DFT-PBE predicts that KBiZrTiO6 (Cm) has a mean distance from the K site to its 4 nearest neighbours of 2.827 Å.